Q: What does vdW-DF3-opt1 give for intermetallic Mg3Hf5ZrIn3 (P-1, #2) (remark: doubtful: it includes the strain energy of another functional's geometry)?
A: The MgZr2In–MgHf2In mixing energy (P4/mmm endmembers as reference) is -0.969 meV/atom.